According to DFT-r2SCAN, Zr3Fe8Si (R3m) has a net magnetization of 1.3 μB per atom.

According to DFT-r2SCAN, MnRhIr2 (P4/mmm) has a net magnetization of 0.0 μB per atom.

According to r2SCAN+U, Mg2FeNb2O8 (C2/c) has a net magnetization of 0.3 μB per atom.

According to DFT-r2SCAN, Mn4InSnC2 (P-6m2) has a net magnetization of 0.0 μB per atom.

According to r2SCAN+U, Tl3CaCu2F9 (C2) has a net magnetization of 0.0 μB per atom.

At the r2SCAN+U level, TaMoO5 (C2/c) shows a net magnetization of 0.1 μB per atom.

According to r2SCAN+U, chromium(III) tetraphosphate (P2_1/c) has a net magnetization of 0.3 μB per atom.

At the DFT-r2SCAN level, Cu2F3 (C2/c) shows a net magnetization of 0.2 μB per atom.